First-principles data

clean hexagonal La2O3(0001) surface after substitution of 3.3 O nm⁻² by 2 F each, removal of one surface atom as LaF3(g), 1.20 nm^2 surface supercell by r2SCAN+rVV10 (remark: not checked against measurements; a rebuilt layer, which a real surface needn't reach; an upper bound) => ΔE_rem (minimum over sites found, any ligands supplied by the surface) 7.75 eV
diamond(100)-(2×1), with one H on each dimer atom, after replacing 4.0 H per nm² by Br, removal of one surface atom as CBr2(g), 1.01 nm^2 surface supercell by HSE06//r2SCAN+rVV10 (remark: not checked against measurements; an upper bound) => ΔE_rem (minimum over sites found, any ligands supplied by the surface) 9.63 eV
4H-polytype SiC(0001) with a single H on each top Si atom, after it has adsorbed 4.1 HF per nm², removal of one surface atom as SiHF2(g), 0.98 nm^2 surface supercell by RPBE//r2SCAN+rVV10 (remark: not checked against measurements; a rebuilt layer, which a real surface needn't reach; an upper bound; on the hexagonally stacked one of this polytype's two terraces) => ΔE_rem (minimum over sites found, any ligands supplied by the surface) 3.39 eV
initially bare Pd(111), after adsorbing 7.6 Br per nm², removal of one surface atom as PdBr2(g), 0.79 nm² cell by RPBE//r2SCAN+rVV10 (remark: not checked against measurements; a rebuilt layer, which a real surface needn't reach; an upper bound; its electronic state is in doubt; r2SCAN+rVV10's magnetism here may be an artefact) => ΔE_rem (minimum over sites found, any ligands supplied by the surface) 0.84 eV
AlN(0001) with 75% of the surface Al atoms terminated by NH2 and 25% by NH3, after adsorption of 4.0 HCl/nm², removal of one surface atom as NH3(g), 1.00 nm^2 surface supercell by r2SCAN+rVV10 (remark: not checked against measurements; an upper bound; the polar slab has an unscreened field) => ΔE_rem (minimum over sites found, any ligands supplied by the surface) 0.59 eV
GaAs (110) surface, bare before adsorption, with 8.9 × 10¹⁴ Cl atoms/cm² adsorbed, removal of one surface atom as AsCl3(g), 1.35 nm^2 surface supercell by HSE06//r2SCAN+rVV10 (remark: not checked against measurements; a rebuilt layer, which a real surface needn't reach; an upper bound) => ΔE_rem (minimum over sites found, any ligands supplied by the surface) 2.33 eV
Ir(100) surface carrying 0.9 adsorbed sulfur atoms per nm², with no termination before adsorption, removal of one surface atom as Ir(g), 1.18 nm^2 surface supercell by rev-vdW-DF2//r2SCAN+rVV10 (remark: not checked against measurements; an upper bound) => ΔE_rem (minimum over sites found, any ligands supplied by the surface) 8.42 eV
initially adsorbate-free p(2×2) buckled-dimer Si0.5Ge0.5(100), bearing 4.9 adsorbed HF per nm², removal of one surface atom as SiF4(g), 1.23 nm^2 surface supercell by HSE06//r2SCAN+rVV10 (remark: not checked against measurements; a rebuilt layer, which a real surface needn't reach; an upper bound; one random arrangement of the alloy) => ΔE_rem (minimum over sites found, any ligands supplied by the surface) 1.62 eV